Calculated properties

At the r2SCAN level, a Zn atom (bonded to 4 O; 3.68 Å from the defect) at interstitial H (charge -1; as a hydroxyl; nearest metals In at 2.6 Å, Ga at 2.6 Å, In at 2.6 Å, In at 2.6 Å and Ga at 2.9 Å) in amorphous phase of In-Ga-Zn-O with 3:2:1 cation stoichiometry (remark: such values missed their lab check; a learned potential made the glass; it may ionize in a larger cell; metals trap two of the electrons, and in HSE06 such forms are almost never as stable as charge +1) shows a ⁶⁷Zn NMR quadrupolar coupling parameter C_Q of 18.4 MHz and an asymmetry ηQ of the quadrupole coupling tensor of 0.31.